First-principles data

Crystal; Case; Functional; Remark; Result
amorphous InGaZnO4 with 6.9 OH per nm²; "surface O atom (bonded to Ga, and to Zr of the adsorbate; 0.5 Å below the adsorbate-free surface's top heavy atom) beside the adsorbed product of the step O-Zr(NMe2)3* + H2O → O-Zr(NMe2)2(OH)* + HNMe2 (earlier: Zr(NMe2)4 binds at O-H and loses NMe2 as HNMe2), coverage 0.86 per nm²"; r2SCAN ΔSCF on r2SCAN+rVV10 geometries; "its lab check passed, but had no case like this; one small patch, and a learned potential made the glass; the surface is metastable, as it has a lower form; the product may have lower forms"; "core-level O 1s binding energy (from the vacuum level of the adsorbate-free surface, calibrated to one measured line) 535.03 eV; core-level O 1s binding-energy shift (relative to the substrate's own line) 0.48 eV; initial-state part of the O 1s shift (relative to the substrate's own line) 0.15 eV; final-state (screening) part of the O 1s shift (relative to the substrate's own line) 0.33 eV"
initially clean Mo(110) with 1.2 Cl atoms added per nm²; recoil ejection of MoCl from the surface, outward-normal kick to the whole MoCl group incl. shared ligands, 10 Mo-Mo and 2 Cl-Mo bonds to the surface, Mo 1.92 Å below the highest atom, 0.84 nm² cell, 0 K, single trajectory at 9.083 eV recoil; r2SCAN molecular dynamics; -; "gain in potential energy (at 155.69 fs) 7.43 eV; gain in potential energy (at 204.81 fs) 7.74 eV; gain in potential energy (at 276.26 fs) 8.16 eV"
Si(111), with one CH3 on each top Si atom; "surface Si atom (bonded to 3 Si, and to C of the adsorbate; 1.9 Å below the adsorbate-free surface's top heavy atom) beside reacted C2H4 (turned into C3H7 (with CH3 from the slab, on Si)), coverage 0.87 per nm²"; PBEsol ΔSCF on r2SCAN+rVV10 geometries; other products may be lower; "core-level Si 2p3/2 binding energy (from the vacuum level of the adsorbate-free surface, calibrated to one measured line) 103.40 eV; core-level Si 2p3/2 binding-energy shift (relative to the substrate's own line) 0.20 eV"
monoclinic (P21/c) Hf0.5Zr0.5O2 with Tb on 18.8% of the cation sites and compensating vacancies on 4.69% of the O sites; stress-free, one quasi-random Hf13Zr13Tb6O61 cell; LDA; "not checked against measurements; 4f levels left out"; calculated band gap (counting any defect levels) 3.64 eV